- 5-layer stack of WS2 in AbA BcB CbC AcA CbC stacking, bottom-up stacking notation, uppercase anions: LDA (remark: not checked against measurements) lattice constant (fixed at the lone layer's) 3.131 Å, electrostatic potential step (vacuum above minus below) -80.7 mV, out-of-plane 2D polarization (positive upward) -0.715 pC/m